Simulation summary

SnWO₃F₂ (P1, #1) by r2SCAN with independent particles and HSE06's gap => high-frequency dielectric constant ε∞ in the independent-particle approximation 4.16, variation of the optical absorption onset with polarisation 0.29 eV, photovoltaic efficiency limit for an absorber thickness of 500 nm 0.2 %, abs. coeff. (589 nm) 0.00 per μm
ilmenite-type TiSnO₃ by r2SCAN with independent particles and HSE06's gap => high-frequency dielectric constant ε∞ in the independent-particle approximation 4.99, variation of the optical absorption onset with polarisation 0.46 eV, photovoltaic efficiency limit for an absorber thickness of 500 nm 6.8 %, abs. coeff. (589 nm) 0.00 per μm
Hg₃SiF₆ (C2/m, #12) by an independent-particle absorption spectrum (r2SCAN, shifted to HSE06's gap) => high-frequency dielectric constant ε∞ in the independent-particle approximation 4.15, theoretical offset of the absorption edge above Eg 0.33 eV
KSrAs (P4/nmm) by r2SCAN+rVV10 with independent particles and r2SCAN+rVV10's gap => high-frequency dielectric constant ε∞ in the independent-particle approximation 5.96, variation of the optical absorption onset with polarisation 0.20 eV
SbBO₃ (P2₁, #4), gap: HSE06, wavelength: 589, thickness: 500 by r2SCAN with independent particles and HSE06's gap => high-frequency dielectric constant ε∞ in the independent-particle approximation 3.67